Simulation summary

## silicon-doped HfO2, monoclinic P21/c polymorph, 6.25% cation-site doping, lattice-matched to the polar phase's (001) plane under -2% biaxial strain, own minimum-energy orientation, cation disorder from a single Hf30Si2O64 SQS
PBEsol results
remark: not checked against measurements
mean static dielectric constant at fixed strain: 18.3
static permittivity normal to the film at fixed strain, with its long axis along the film's normal and its twofold axis in the film's plane: 15.6
average high-frequency dielectric constant ε_∞: 4.93
lowest principal static κ at fixed strain: 15.5
intermediate principal value of the clamped static dielectric tensor: 19.3
maximum principal value of the clamped static dielectric tensor (constant strain): 20.1

## titanium-doped ZrO2, monoclinic P21/c polymorph, 12.5% cation-site doping, lattice-matched to the polar phase's (111) plane under 0% biaxial strain, own minimum-energy orientation, cation disorder from a single Zr28Ti4O64 SQS
LDA results
remark: not checked against measurements; the monoclinic phase is strongly distorted
mean static dielectric constant at fixed strain: 29.5
static permittivity normal to the film at fixed strain, with its long axis at about 55° to the film's normal, its twofold axis at about 55° to the film's normal and the normal within its acute angle: 27.3
average high-frequency dielectric constant ε_∞: 5.51
lowest principal static κ at fixed strain: 18.8
intermediate principal value of the clamped static dielectric tensor: 29.7
maximum principal value of the clamped static dielectric tensor (constant strain): 40.2

## Ca- and W-codoped o-ZrO2 (Pca2₁), Ca at 6.25% and W at 6.25% of the cation sublattice, zero stress, one Zr28Ca2W2O64 special quasirandom structure (SQS)
PBEsol results
mean static dielectric constant at fixed strain: 27.9
long-axis (a) static dielectric constant, strain-clamped: 23.6
strain-clamped static dielectric constant ε_bb: 30.6
polar-axis (c) static dielectric constant, strain-clamped: 29.5

## Al/Ta co-doped tetragonal HfO2 (P42/nmc) with 6.25% Al and 6.25% Ta on the cation sites, zero stress, one Hf28Al2Ta2O64 special quasirandom structure (SQS)
r2SCAN results
remark: the same calculation in r2SCAN+rVV10 missed its lab check; the tetragonal cell is distorted, and is tetragonal only on average
mean static dielectric constant at fixed strain: 22.9
lowest principal static κ at fixed strain: 16.2
intermediate principal value of the clamped static dielectric tensor: 25.0
maximum principal value of the clamped static dielectric tensor (constant strain): 27.6

## SrTiO3/SrHfO3 superlattice (perovskite structure, (111) orientation), 2 and 2 cation planes in turn, stress-free, space group Pc, pseudocubic axes a ≤ b ≤ c, single domain at 0 K and fixed strain
r²SCAN+rVV10 with PBEsol's Born charges and ε∞ results
remark: this method missed its lab check; omits the quantum motion that keeps real SrTiO3 non-polar
isotropic average of the static dielectric tensor: 91.0
ε_⊥(ω = 0) normal to the layers: 59.2
static dielectric tensor component ε_aa: 89.5
ε_b(0): 91.8
static dielectric constant along c: 91.8

## KTaO3 perovskite, (001)-oriented film under -1% biaxial strain, space group P4mm, pseudocubic axes with a ≤ b, single domain, 0 K, constant strain
PBEsol results
remark: the same calculation in r2SCAN+rVV10 missed its lab check; functionals disagree over twofold along one direction; functionals disagree on how polar it is; the cell is polar, so this may be a frozen ferroelectric's response; the soft mode is very sensitive to the pseudopotentials
isotropic average of the static dielectric tensor: 84.8
total (electronic + ionic) out-of-plane dielectric constant: 87.5
static dielectric tensor component ε_aa: 83.5
ε_b(0): 83.5
static dielectric constant along c: 87.5

## polar orthorhombic (Pca21) HfO2 with Sc on 18.8% of the cation sites and compensating vacancies on 4.69% of the O sites, stress-free, one quasi-random Hf26Sc6O61 cell
PBEsol results
remark: the polar phase is strongly distorted; a more distorted form of the stress-free polar phase is lower
mean static dielectric constant at fixed strain: 26.9
long-axis (a) static dielectric constant, strain-clamped: 21.3
strain-clamped static dielectric constant ε_bb: 25.1
polar-axis (c) static dielectric constant, strain-clamped: 34.3

## magnesium-doped tetragonal HfO2 (space group P42/nmc) with Mg on 3.12% of its cation sites and compensating vacancies on 1.56% of its O sites, lattice-matched to the polar phase's (001) plane under +1% biaxial strain, own minimum-energy orientation, cation disorder from a single Hf31MgO63 SQS
PBEsol results
remark: the same calculation in r2SCAN+rVV10 missed its lab check; the tetragonal cell is distorted, and is tetragonal only on average
mean static dielectric constant at fixed strain: 29.1
static permittivity normal to the film at fixed strain, with its fourfold axis in the film's plane: 32.1
lowest principal static κ at fixed strain: 21.2
intermediate principal value of the clamped static dielectric tensor: 29.5
maximum principal value of the clamped static dielectric tensor (constant strain): 36.6

## r-TiO2 (rutile phase), (101) film at +1% biaxial strain, space group P21/c, the ideal rutile cell's axes, single domain at 0 K and fixed strain
LDA results
remark: the same calculation in r2SCAN+rVV10 missed its lab check; undoped rutile TiO2 comes out much too soft
isotropic average of the static dielectric tensor: 425
total (electronic + ionic) out-of-plane dielectric constant: 404
static dielectric tensor component ε_aa: 314
ε_b(0): 319
static dielectric constant along c: 640

## yttrium-doped tetragonal HfO2 (space group P42/nmc) with Y on 6.25% of its cation sites and compensating vacancies on 1.56% of its O sites, lattice-matched to the polar phase's (001) plane under +1% biaxial strain, own minimum-energy orientation, cation disorder from a single Hf30Y2O63 SQS
r2SCAN results
remark: the same calculation in r2SCAN+rVV10 missed its lab check; the tetragonal cell is distorted, and is tetragonal only on average
mean static dielectric constant at fixed strain: 28.0
static permittivity normal to the film at fixed strain, with its fourfold axis in the film's plane: 28.2
lowest principal static κ at fixed strain: 17.1
intermediate principal value of the clamped static dielectric tensor: 27.5
maximum principal value of the clamped static dielectric tensor (constant strain): 39.5

## perovskite CaTiO3 with 4 Ti replaced by Sn in a supercell of 8 formula units, one special quasirandom structure, stress-free geometry, space group P1, pseudocubic a ≤ b ≤ c, mechanically clamped single domain at 0 K
LDA results
remark: the same calculation in r2SCAN+rVV10 missed its lab check; the cell is polar, so this may be a frozen ferroelectric's response; r2SCAN+rVV10 overestimates undoped CaTiO3's permittivity
isotropic average of the static dielectric tensor: 40.5
static dielectric tensor component ε_aa: 57.9
ε_b(0): 30.4
static dielectric constant along c: 33.3

## tetragonal (P42/nmc) Hf0.5Zr0.5O2 with Sn on 6.25% of the cation sites and uncompensated vacancies on 3.12% of the O sites, stress-free, one quasi-random Hf15Zr15Sn2O62 cell
LDA results
remark: the same calculation in r2SCAN+rVV10 missed its lab check
mean static dielectric constant at fixed strain: 39.3
lowest principal static κ at fixed strain: 20.9
intermediate principal value of the clamped static dielectric tensor: 45.9
maximum principal value of the clamped static dielectric tensor (constant strain): 51.2

## 12.5 cat% Al-doped t-ZrO2 (P42/nmc) with charge-compensating vacancies on 3.12% of the oxygen sites and dopants filling, one after another, neighboring cation layers normal to the polar-phase b axis, no applied stress or strain, modeled with a Zr28Al4O62 cell
r²SCAN+rVV10 results
remark: this method missed its lab check
mean static dielectric constant at fixed strain: 35.1
lowest principal static κ at fixed strain: 22.8
intermediate principal value of the clamped static dielectric tensor: 37.8
maximum principal value of the clamped static dielectric tensor (constant strain): 44.7

## Hf0.5Zr0.5O2:Sc (Pca2₁, 6.25% cation-site substitution, 1.56% of O sites vacant for charge balance), (001) film, -2% epitaxial strain, one Hf15Zr15Sc2O63 SQS supercell
LDA results
remark: not checked against measurements
mean static dielectric constant at fixed strain: 21.6
κ along the surface normal of the film (static, fixed strain): 23.8
average high-frequency dielectric constant ε_∞: 5.29
long-axis (a) static dielectric constant, strain-clamped: 18.7
strain-clamped static dielectric constant ε_bb: 22.4
polar-axis (c) static dielectric constant, strain-clamped: 23.8

## perovskite SrTiO3 with 1 Hf for Ti in 4 formula units, (001) film at +1% biaxial strain, space group P1, pseudocubic axes a ≤ b, single domain at 0 K and fixed strain
r²SCAN+rVV10 with PBEsol's Born charges and ε∞ results
remark: this method missed its lab check; for one orientation of the dopants; the cell is polar, so this may be a frozen ferroelectric's response; omits the quantum motion that keeps real SrTiO3 non-polar
isotropic average of the static dielectric tensor: 63.7
total (electronic + ionic) out-of-plane dielectric constant: 58.1
static dielectric tensor component ε_aa: 63.8
ε_b(0): 69.1
static dielectric constant along c: 58.1

## lanthanum- and silicon-doped Pca2_1 ZrO2 with the two dopants on 6.25% and 3.12% of the cation sites respectively and 1.56% of the O sites vacant for charge compensation, zero stress, one Zr29La2SiO63 special quasirandom structure (SQS)
HSE06 results
remark: the polar phase is strongly distorted
mean static dielectric constant at fixed strain: 29.4
long-axis (a) static dielectric constant, strain-clamped: 23.4
strain-clamped static dielectric constant ε_bb: 30.8
polar-axis (c) static dielectric constant, strain-clamped: 33.9

## O-deficient, Bi-doped monoclinic HfO2 (P21/c), 12.5% of cation sites holding Bi and 3.12% of O sites empty for charge neutrality, zero stress, one Hf28Bi4O62 special quasirandom structure (SQS)
LDA results
mean static dielectric constant at fixed strain: 19.3
lowest principal static κ at fixed strain: 16.2
intermediate principal value of the clamped static dielectric tensor: 19.4
maximum principal value of the clamped static dielectric tensor (constant strain): 22.3

## scandium-doped tetragonal ZrO2 (space group P42/nmc) with Sc on 6.25% of its cation sites and compensating vacancies on 1.56% of its O sites, lattice-matched to the polar phase's (001) plane under -2% biaxial strain, own minimum-energy orientation, cation disorder from a single Zr30Sc2O63 SQS
LDA results
remark: the same calculation in r2SCAN+rVV10 missed its lab check
mean static dielectric constant at fixed strain: 33.7
static permittivity normal to the film at fixed strain, with its fourfold axis in the film's plane: 41.8
lowest principal static κ at fixed strain: 21.3
intermediate principal value of the clamped static dielectric tensor: 37.7
maximum principal value of the clamped static dielectric tensor (constant strain): 42.1

## tetragonal (P42/nmc) Hf0.5Zr0.5O2 with Sc on 6.25% of the cation sites and Ta on 6.25% of the cation sites, stress-free, one quasi-random Hf14Zr14Sc2Ta2O64 cell
HSE06 results
remark: the same calculation in r2SCAN+rVV10 missed its lab check
mean static dielectric constant at fixed strain: 62.1
lowest principal static κ at fixed strain: 18.5
intermediate principal value of the clamped static dielectric tensor: 77.6
maximum principal value of the clamped static dielectric tensor (constant strain): 90.0

## polar orthorhombic (Pca21) HfO2 with Ba on 3.12% of the cation sites and compensating vacancies on 1.56% of the O sites, (111) film at +2% biaxial strain, one quasi-random Hf31BaO63 cell
PBEsol results
remark: not checked against measurements
mean static dielectric constant at fixed strain: 25.1
κ along the surface normal of the film (static, fixed strain): 23.1
average high-frequency dielectric constant ε_∞: 5.10
long-axis (a) static dielectric constant, strain-clamped: 22.0
strain-clamped static dielectric constant ε_bb: 27.0
polar-axis (c) static dielectric constant, strain-clamped: 26.3

## anatase TiO2 supercell of 8 formula units with 2 Ga and 1 W substituting for Ti, stress-free monoclinic cell (Cm), most stable ordering examined, axes of the anatase prototype with a ≤ b, constant-strain values for one domain at 0 K
LDA results
remark: the same calculation in r2SCAN+rVV10 missed its lab check
isotropic average of the static dielectric tensor: 30.7
static dielectric tensor component ε_aa: 35.4
ε_b(0): 36.3
static dielectric constant along c: 20.4

## carbon-doped HfO2, monoclinic P21/c polymorph, 6.25% cation-site doping, zero stress, one Hf30C2O64 special quasirandom structure (SQS)
r2SCAN results
mean static dielectric constant at fixed strain: 16.6
lowest principal static κ at fixed strain: 14.5
intermediate principal value of the clamped static dielectric tensor: 17.2
maximum principal value of the clamped static dielectric tensor (constant strain): 17.9

## lanthanum-doped tetragonal Hf0.5Zr0.5O2 (space group P42/nmc) with La on 12.5% of its cation sites and compensating vacancies on 3.12% of its O sites, lattice-matched to the polar phase's (111) plane under -2% biaxial strain, own minimum-energy orientation, cation disorder from a single Hf14Zr14La4O62 SQS
PBEsol results
remark: the same calculation in r2SCAN+rVV10 missed its lab check; the tetragonal cell is distorted, and is tetragonal only on average
mean static dielectric constant at fixed strain: 30.7
zero-frequency out-of-plane permittivity, strain-clamped, with the fourfold axis roughly 55° from the film normal: 33.4
lowest principal static κ at fixed strain: 25.8
intermediate principal value of the clamped static dielectric tensor: 31.9
maximum principal value of the clamped static dielectric tensor (constant strain): 34.4

## o-ZrO2 (Pca21) with 12.5 cation % Y filled layer by layer into adjacent cation planes stacked along [001] and compensating vacancies at 3.12% of the O positions, no applied stress or strain, modeled with a Zr28Y4O62 cell
r²SCAN+rVV10 results
remark: the polar phase is strongly distorted; linear only in small fields
mean static dielectric constant at fixed strain: 33.0
long-axis (a) static dielectric constant, strain-clamped: 22.4
strain-clamped static dielectric constant ε_bb: 29.2
polar-axis (c) static dielectric constant, strain-clamped: 47.4

## rutile TiO2 with 1 Mg_Ti and 1 V_O per 8-f.u. cell, lowest-energy config. found, (110) film, -2% biaxial strain, SG Cm, ideal rutile axes a ≤ b, single-domain, 0 K, const. strain
LDA results
remark: the same calculation in r2SCAN+rVV10 missed its lab check; for one orientation of the dopants; the cell is polar, so this may be a frozen ferroelectric's response; undoped rutile TiO2 comes out much too soft
isotropic average of the static dielectric tensor: 46.8
total (electronic + ionic) out-of-plane dielectric constant: 68.6
static dielectric tensor component ε_aa: 49.6
ε_b(0): 49.6
static dielectric constant along c: 41.3

## O-deficient, Ca-doped monoclinic ZrO2 (P21/c), 3.12% of cation sites holding Ca and 1.56% of O sites empty for charge neutrality, lattice-matched to the polar phase's (001) plane under 0% biaxial strain, own minimum-energy orientation, cation disorder from a single Zr31CaO63 SQS
r2SCAN results
remark: not checked against measurements
mean static dielectric constant at fixed strain: 20.0
static permittivity normal to the film at fixed strain, with its long axis along the film's normal and its twofold axis in the film's plane: 16.8
average high-frequency dielectric constant ε_∞: 4.81
lowest principal static κ at fixed strain: 16.5
intermediate principal value of the clamped static dielectric tensor: 21.6
maximum principal value of the clamped static dielectric tensor (constant strain): 21.9

## ZrO2:Y (Pca2₁, 12.5% cation-site substitution, 3.12% of O sites vacant for charge balance), zero stress, one Zr28Y4O62 special quasirandom structure (SQS)
LDA results
remark: a more distorted form of the stress-free polar phase is lower
mean static dielectric constant at fixed strain: 28.2
average high-frequency dielectric constant ε_∞: 5.27
long-axis (a) static dielectric constant, strain-clamped: 20.6
strain-clamped static dielectric constant ε_bb: 25.6
polar-axis (c) static dielectric constant, strain-clamped: 38.3

## O-deficient, Al-doped monoclinic ZrO2 (P21/c), 6.25% of cation sites holding Al and 1.56% of O sites empty for charge neutrality, lattice-matched to the polar phase's (111) plane under +3% biaxial strain, own minimum-energy orientation, cation disorder from a single Zr30Al2O63 SQS
r2SCAN results
remark: not checked against measurements
mean static dielectric constant at fixed strain: 21.2
static ε_zz at fixed strain, z along the film normal, the long axis at about 55° and the twofold axis at about 55° to z, and z within the obtuse angle: 20.4
average high-frequency dielectric constant ε_∞: 4.84
lowest principal static κ at fixed strain: 17.4
intermediate principal value of the clamped static dielectric tensor: 21.4
maximum principal value of the clamped static dielectric tensor (constant strain): 24.8

## tetragonal (P42/nmc) ZrO2 with Si on 6.25% of the cation sites and uncompensated vacancies on 1.56% of the O sites, stress-free, one quasi-random Zr30Si2O63 cell
r²SCAN+rVV10 results
remark: this method missed its lab check
mean static dielectric constant at fixed strain: 39.9
lowest principal static κ at fixed strain: 22.1
intermediate principal value of the clamped static dielectric tensor: 43.8
maximum principal value of the clamped static dielectric tensor (constant strain): 54.0

## P21/c ZrO2, in-plane lattice fixed to the polar phase's (011) plane at 0% biaxial strain, most stable orientation of this phase
r2SCAN results
remark: not checked against measurements
mean static dielectric constant at fixed strain: 25.9
static permittivity normal to the film (at fixed strain, with its long axis at about 45° to the film's normal, its twofold axis in the film's plane and the normal within its acute angle): 21.9
average high-frequency dielectric constant ε_∞: 4.87
lowest principal static κ at fixed strain: 18.1
intermediate principal value of the clamped static dielectric tensor: 28.1
maximum principal value of the clamped static dielectric tensor (constant strain): 31.5

## polar Pca2₁ phase of Hf0.5Zr0.5O2 with 6.25 cat.% Ti, (111) film, +2% epitaxial strain, one Hf15Zr15Ti2O64 SQS supercell
r2SCAN results
remark: not checked against measurements
mean static dielectric constant at fixed strain: 29.4
κ along the surface normal of the film (static, fixed strain): 28.0
average high-frequency dielectric constant ε_∞: 4.94
long-axis (a) static dielectric constant, strain-clamped: 22.7
strain-clamped static dielectric constant ε_bb: 32.2
polar-axis (c) static dielectric constant, strain-clamped: 33.3

## Ti-site co-substituted CaTiO3 perovskite (1 Al + 1 Ta, 8-f.u. cell), lowest arrangement found, stress-free, space group P-1, pseudocubic axes a ≤ b ≤ c, single domain at 0 K and fixed strain
PBEsol results
remark: the same calculation in r2SCAN+rVV10 missed its lab check; a very soft mode makes the permittivity uncertain along one axis; functionals disagree over twofold along one direction; r2SCAN+rVV10 overestimates undoped CaTiO3's permittivity
isotropic average of the static dielectric tensor: 285
static dielectric tensor component ε_aa: 199
ε_b(0): 295
static dielectric constant along c: 362